First-principles data

gaseous MoCl3I⁻, quartet, anion of: trichloroiodomolybdenum
functional: PBE0-D3(BJ)//ωB97X-D3(BJ)
remark: the doublet is spin-contaminated, so the true gap may differ much
electronic energy of the doublet relative to the quartet: 0.48 eV

gaseous Ta(NMe2)⁺, quartet, cation of: (dimethylamido)tantalum
functional: r2SCAN-D4//ωB97X-D3(BJ)
remark: the doublet is spin-contaminated, so the true gap may differ much; a ground state's spin is unsure
electronic energy of the doublet relative to the quartet: 0.23 eV

gaseous Co(NH2)(chd)⁺, quartet, cation of: amido(1,3-cyclohexadiene)cobalt
functional: ωB97M-V//ωB97X-D3(BJ)
remark: the doublet is spin-contaminated, so the true gap may differ much; a ground state's spin is unsure
electronic energy of the doublet relative to the quartet: 0.19 eV

gaseous RhOCl⁻, quartet, anion of: chlorooxorhodium
functional: PBE0-D3(BJ)//ωB97X-D3(BJ)
remark: the doublet is spin-contaminated, so the true gap may differ much
electronic energy of the doublet relative to the quartet: 0.26 eV

gaseous MoCpH⁺, quartet, cation of: (cyclopentadienyl)hydridomolybdenum
functional: ωB97M-V//ωB97X-D3(BJ)
electronic energy of the doublet relative to the quartet: 0.18 eV

gaseous RhOI⁺, quartet, cation of: iodooxorhodium
functional: ωB97M-V//ωB97X-D3(BJ)
remark: the doublet is spin-contaminated, so the true gap may differ much; a ground state's spin is unsure
electronic energy of the doublet relative to the quartet: 0.01 eV

gaseous RuCl3(NH2)⁻, quartet, anion of: amidotrichlororuthenium
functional: ωB97M-V//ωB97X-D3(BJ)
remark: a ground state's spin is unsure
electronic energy of the doublet relative to the quartet: 0.06 eV

gaseous TiCp, name: (cyclopentadienyl)titanium
functional: ωB97M-V//ωB97X-D3(BJ)
remark: the doublet is spin-contaminated, so the true gap may differ much; a ground state's spin is unsure
electronic energy of the doublet relative to the quartet: 0.08 eV

gaseous Fe(CO)3(NMe3)⁺, quartet, cation of: tricarbonyl(trimethylamine)iron
functional: B2GP-PLYP-D3(BJ)//ωB97X-D3(BJ)
remark: a ground state's spin is unsure
electronic energy of the doublet relative to the quartet: -0.05 eV

gaseous Nb(NtBu)H⁻, quartet, anion of: (tert-butylimido)hydridoniobium
functional: r2SCAN-D4//ωB97X-D3(BJ)
remark: the doublet is spin-contaminated, so the true gap may differ much; a ground state's spin is unsure
electronic energy of the doublet relative to the quartet: 0.10 eV

gaseous Co(OAc)2, name: bis(acetato)cobalt
functional: r2SCAN-D4//ωB97X-D3(BJ)
electronic energy of the doublet relative to the quartet: 0.21 eV

gaseous IrCl3(OH), name: trichloro(hydroxo)iridium
functional: r2SCAN-D4//ωB97X-D3(BJ)
electronic energy of the doublet relative to the quartet: 0.42 eV

gaseous CoCp(C2H4)⁺, quartet, cation of: (cyclopentadienyl)(ethylene)cobalt
functional: ωB97M-V//ωB97X-D3(BJ)
remark: the doublet is spin-contaminated, so the true gap may differ much
electronic energy of the doublet relative to the quartet: 0.39 eV

gaseous MoCl3(OiPr)⁻, quartet, anion of: trichloro(isopropoxo)molybdenum
functional: ωB97M-V//ωB97X-D3(BJ)
remark: the doublet is spin-contaminated, so the true gap may differ much
electronic energy of the doublet relative to the quartet: 0.50 eV

gaseous FeOF2⁺, quartet, cation of: difluorooxoiron
functional: PBE0-D3(BJ)//ωB97X-D3(BJ)
remark: the doublet is spin-contaminated, so the true gap may differ much; a ground state's spin is unsure
electronic energy of the doublet relative to the quartet: 0.61 eV

gaseous FeCpMe(CO)⁺, quartet, cation of: carbonyl(cyclopentadienyl)(methyl)iron
functional: PBE0-D3(BJ)//ωB97X-D3(BJ)
remark: a ground state's spin is unsure
electronic energy of the doublet relative to the quartet: 0.34 eV

gaseous TaH2F⁻, quartet, anion of: fluorodihydridotantalum
functional: PBE0-D3(BJ)//ωB97X-D3(BJ)
remark: the doublet is spin-contaminated, so the true gap may differ much; a ground state's spin is unsure
electronic energy of the doublet relative to the quartet: 0.17 eV

gaseous Ni(O)H, name: hydridooxonickel
functional: ωB97M-V//ωB97X-D3(BJ)
remark: a ground state's spin is unsure
electronic energy of the doublet relative to the quartet: 0.15 eV

gaseous CoMe(CO)⁺, quartet, cation of: carbonyl(methyl)cobalt
functional: B2GP-PLYP-D3(BJ)//ωB97X-D3(BJ)
remark: the doublet is spin-contaminated, so the true gap may differ much
electronic energy of the doublet relative to the quartet: 0.01 eV

gaseous VOBr⁻, quartet, anion of: bromooxovanadium
functional: r2SCAN-D4//ωB97X-D3(BJ)
remark: the doublet is spin-contaminated, so the true gap may differ much
electronic energy of the doublet relative to the quartet: 0.59 eV

gaseous Ru(CO)⁺, quartet, cation of: carbonylruthenium
functional: PBE0-D3(BJ)//ωB97X-D3(BJ)
remark: the doublet is spin-contaminated, so the true gap may differ much
electronic energy of the doublet relative to the quartet: 0.49 eV

gaseous TaMe⁻, quartet, anion of: methyltantalum
functional: ωB97M-V//ωB97X-D3(BJ)
remark: the doublet is spin-contaminated, so the true gap may differ much
electronic energy of the doublet relative to the quartet: 0.54 eV

gaseous RhS, name: rhodium monosulfide
functional: PBE0-D3(BJ)//ωB97X-D3(BJ)
remark: the doublet is spin-contaminated, so the true gap may differ much
electronic energy of the doublet relative to the quartet: 0.23 eV

gaseous TaF(OH), name: fluoro(hydroxo)tantalum
functional: B2GP-PLYP-D3(BJ)//ωB97X-D3(BJ)
remark: the doublet is spin-contaminated, so the true gap may differ much; a ground state's spin is unsure
electronic energy of the doublet relative to the quartet: 0.01 eV